## Pd5HgSe (P4/mmm)
r²SCAN results
4d-projected local density of states at the Fermi level per eV per palladium atom: 0.29
5d-projected local density of states at the Fermi level per eV per mercury atom: 0.013
4p-projected local density of states at the Fermi level per eV per selenium atom: 0.47